First-principles data

## low-density amorphous SiO₂, one N2 molecule
r2SCAN+rVV10 results
remark: not checked against measurements; the glass is a bond-switching model
E_sol (most stable site, vs. free gas, < 0 if bound, median of 5 cells): -0.25 eV
ZPE-corrected solution energy at the most stable site (relative to the free gas, negative if bound, median of 5 cells): -0.23 eV